We ran HSE06 on rhodium substituting for lead in pyrite-type lead dioxide (1 in 8) (remark: doubtful: the moment doesn't fit the electron count, so bands are partly filled on this k-mesh) and found that its computed E_LUMO − E_HOMO is 0.000 eV, its net spin magnetization integrated over the cell is 1.25 μB and its largest local magnetic moment (spin contribution) is 0.826 μB.

When the (001) surface of CoNi2 (Immm) (11.0 Å film) is calculated with PBEsol, the workfunction is 4.73 eV.

We ran PBEsol on manganese substituting for magnesium (site 1 of 3) in monoclinic AlMg5Ca6 (C2/m, no. 12) (1 in 10) and found that its energy of substitution is 1.73 eV.

When a neutral Ga-on-Sb antisite (4-fold site) in Ba2Pd4GaSb3 (P-4m2) (30-atom cell, from the pure elements) is calculated with PET-MAD-S 1.6 (machine-learned potential), the defect formation enthalpy ΔH_f is 0.42 eV.

When the (110) facet of tetragonal InNbTi2 (P4/mmm, no. 123) (7.1 Å film) is calculated with MS1 (remark: doubtful: it includes the strain energy of another functional's geometry), the surface energy is 1.85 J m⁻².

When the (010) facet of orthorhombic AlAu2Pd3 (Cmmm, no. 65) (12.4 Å film) is calculated with PET-OMAD-S (machine-learned potential), the surface energy is 1.64 J m⁻².

When neutral antisite yttrium on the lanthanum sublattice in tetragonal YLa2MgO (P4/mmm, no. 123) (30-atom cell) is calculated with GAM, the DOS within ~0.4 eV of E_F is 1.167 states/eV per atom.

When La7Pt28Al19Sn2 (P1) (close pair) is calculated with PET-OMat-S (machine-learned potential), the E_int of the pair (< 0 for attraction) is -1.286 eV.

We ran PBEsol on the (010) surface of YAsS (Pnma) (7.5 Å film) and found that its average nearest-neighbor distance ⟨d_NN⟩ is 2.592 Å, its z_max − z_min of the slab's atomic positions is 6.200 Å and its closest atom–atom distance is 2.549 Å.

When ThNCl (P4/nmm) is calculated with HSE12+SOC, the computed minimum direct band gap is 4.379 eV.

We ran PBEsol on monoclinic HgCd4S2Te3 (Cm, no. 8) (remark: doubtful: the gap is so narrow that the bands may be inverted) and found that its electron effective mass is 0.04 m₀.

We ran rMS-RPBEl on the (11-20) facet of hexagonal W2NbZrN4 (P-6m2, no. 187) (7.3 Å film) and found that its workfunction is 3.78 eV.